Simulation summary

ZrCrAlC [P-6m2], (11-20) surface, 7.7 Å film by MACE-MPA-0 (machine-learned potential) → surface energy per unit area 1.77 J m-2
ceria (CeO2), W at the Ce position (W_Ce), 1-in-16 replacement by AM05 (remark: doubtful: it includes the strain energy of another functional's geometry) → ΔE_sub 6.28 eV
lanthanum cobalt carbide (LaCoC2) [Cc, #9] by PBEsol → enthalpy of formation -0.34 eV per atom
Y3Au2Al3 intermetallic [P31m, #157], Cd at the Au position (Cd_Au), 1-in-6 replacement by HSE12s → average DOS within approximately ±0.4 eV of the Fermi level 0.549 states/eV per atom
Sc2Fe3Al intermetallic [P63/mmc, #194] by PBEsol+DMFT → max. long-lived d moment (PM state) 1.196 Bohr magnetons, largest unscreened (instantaneous) d-shell local moment 2.102 Bohr magnetons
FeSi-type PdAl, Nb at the Al position (Nb_Al), 1-in-16 replacement by PBEsol (remark: doubtful) → ΔE_sub 1.86 eV
RbIrPoO6 [P312, #149] by mBEEF (remark: doubtful) → me* 1.12 m_e
IrCuIn4 [P4/mmm] by PBEsol → average DOS within approximately ±0.4 eV of the Fermi level 0.433 states/eV per atom